First-principles data

optB86b-vdW gives a (10-10) surface slab of Mg-La-Pd-In compound Mg3La3PdIn2 (≈13-Å-thick layer, indices in the ordered crystal's lattice basis) an electron work function of 3.21 eV. WC predicts that a neutral O monovacancy (site 4 of 4) in O8 Si3 Ti1 [P3] (36-site supercell, all Δμ = 0 relative to the elemental phases) (remark: doubtful: it includes the strain energy of another functional's geometry) has an E_form of 5.22 eV. HSE06+D3(BJ) gives Br substituting for Se (site 5 of 7) in Hf3ZrSe7Te [P3m1] (1 in 21) (remark: doubtful: it includes the strain energy of another functional's geometry) an energy of substitution of 0.07 eV. PBEsol gives Sr2Cu2In2Se5S [Cm] an energy of mixing ΔE_mix (reference states: SrCuInS3 and SrCuInSe3, both in space group Cmcm) of 5.739 meV atom⁻¹.